Computed values

At the HISS level, H₄IN phase III shows a calculated band gap of 5.2 eV. According to HSE, Sb substituting for Cu (site 1 of 2) in CuPtF6 (P-1) (1 in 6) (remark: doubtful: the k-mesh, or the interpolation on it, may be too coarse) has a calculated HOMO-LUMO energy gap ΔE_HL of 0.081 eV. At the rMS-RPBEl level, GaNi₂O₄ (No. 141) shows an electronic DOS in a window of about ±0.4 eV centered on the Fermi energy of 0.402 states/eV per atom, a near-E_F spin polarization of 99.18 % and a largest single-site spin moment (m_max) of 1.305 μB. According to r²SCAN+D3(BJ), substitutional arsenic on the selenium site (As_Se) (site 8 of 9) in Pt₄SSe₉V (No. 156) (substitution level 1/27) has a lattice parameter a of 3.694 Å, a unit-cell parameter c of 26.06 Å, an average distance from the impurity site to the 3 nearest atoms of 2.461 Å and an atomic volume change ΔΩ/Ω_0 of -0.725 %.